## Ti3Ru (space group Fm-3m, cubic)
r²SCAN results
modulus of elasticity in shear: 55 GPa
elastic modulus: 147 GPa

## FeAlTeO6 (space group P-31c)
r2SCAN+U results
modulus of elasticity in shear: 108 GPa
elastic modulus: 274 GPa